{"compound": "SrMn2As2", "space_group": "P-3m1", "system": "on the lattice of SrMn2P2", "method": "DFT (r2SCAN)", "remark": "doubtful: it relaxed to a cell whose proportions differ from the given one's by over 8%", "frequency of the lowest Γ-point optical mode (negative values denote imaginary frequencies) [cm-1]": 97.83}
{"compound": "orthorhombic Al2In2P3Sb", "space_group": "No. 38", "method": "DFT (r2SCAN)", "frequency of the lowest Γ-point optical mode (negative values denote imaginary frequencies) [cm-1]": 54.63, "directionally averaged lattice thermal conductivity κ_L at 300 K [W/m-K]": 20.32, "isotopically pure lattice thermal conductivity κ_pure at 300 K, averaged over x, y and z [W/m-K]": 20.46}
{"compound": "orthorhombic MoZr5", "space_group": "No. 65", "method": "PET-MAD-S 1.6 (machine-learned potential)", "frequency of the lowest Γ-point optical mode (negative values denote imaginary frequencies) [cm-1]": 79.14}
{"compound": "monoclinic PdCsBr3", "space_group": "No. 12", "system": "+4.5% (100) biaxial strain", "method": "r²SCAN+D3(BJ)-ATM", "frequency of the lowest Γ-point optical mode (negative values denote imaginary frequencies) [cm-1]": 20.29, "average ε_∞": 3.493, "long-wavelength index of refraction (isotropic average)": 1.869}
{"compound": "tetragonal Ga2Cr2YC", "space_group": "No. 123", "method": "hybrid DFT (HSE06)", "frequency of the lowest Γ-point optical mode (negative values denote imaginary frequencies) [cm-1]": 134.7}
{"compound": "L12 Pd3Ti", "system": "uniaxially strained by +3% along [111]", "method": "DFT (PBEsol)", "frequency of the lowest Γ-point optical mode (negative values denote imaginary frequencies) [cm-1]": 120.4}
{"compound": "tetragonal Cu2BaO2", "space_group": "No. 141", "method": "r²SCAN+D4", "frequency of the lowest Γ-point optical mode (negative values denote imaginary frequencies) [cm-1]": 49.23, "average ε_∞": 5.581, "long-wavelength index of refraction (isotropic average)": 2.362}
{"compound": "D03-ordered triiron aluminide", "system": "+2% (001) biaxial strain", "method": "HSE12s", "remark": "doubtful: the cells may be in different spin or electronic states, so their differences needn't come from the stated change", "frequency of the lowest Γ-point optical mode (negative values denote imaginary frequencies) [cm-1]": 200.1}
{"compound": "Ga4BAs5", "space_group": "R3m", "system": "+1% uniaxial strain along [11-20]", "method": "DFT (r2SCAN)", "frequency of the lowest Γ-point optical mode (negative values denote imaginary frequencies) [cm-1]": 48.85}
{"compound": "trigonal Al3GaN3As", "space_group": "No. 156", "system": "with the lattice vectors of GaAl3N3Sb", "method": "rVV10", "frequency of the lowest Γ-point optical mode (negative values denote imaginary frequencies) [cm-1]": 45.52}
{"compound": "monoclinic AlSiTe3", "space_group": "No. 12", "system": "with the lattice vectors of InSiTe3", "method": "r²SCAN+rVV10", "frequency of the lowest Γ-point optical mode (negative values denote imaginary frequencies) [cm-1]": 63.16}
{"compound": "tetragonal Al6AgTi", "space_group": "No. 123", "method": "PET-OMAD-S (machine-learned potential)", "frequency of the lowest Γ-point optical mode (negative values denote imaginary frequencies) [cm-1]": 44.59}
{"compound": "Ba2SrNSb", "space_group": "P4/mmm", "method": "AM05", "frequency of the lowest Γ-point optical mode (negative values denote imaginary frequencies) [cm-1]": -71.41}
{"compound": "orthorhombic silica", "space_group": "No. 72", "system": "at p = 6 GPa", "method": "r²SCAN+D3(BJ)", "frequency of the lowest Γ-point optical mode (negative values denote imaginary frequencies) [cm-1]": 250.3}
{"compound": "trigonal Zr5S2Se6Te2", "space_group": "No. 156", "method": "rVV10", "frequency of the lowest Γ-point optical mode (negative values denote imaginary frequencies) [cm-1]": 13.82}
{"compound": "SrSiF6", "space_group": "R-3", "method": "r²SCAN+D3(BJ)-ATM", "frequency of the lowest Γ-point optical mode (negative values denote imaginary frequencies) [cm-1]": 108.5, "average ε_∞": 1.968, "long-wavelength index of refraction (isotropic average)": 1.403, "Δn (n_e − n_o)": 0.004}